Calculated properties

rev-vdW-DF2 predicts that CH2CCHC adsorbed on Ni(111) has a net adsorbate charge (Bader partitioning of the electron density) of -0.73 e, a ΔΦ_ads at an area of 0.85 nm² per adsorbate of -0.52 eV and a highest-frequency harmonic mode of the adsorbate of 3030 cm⁻¹.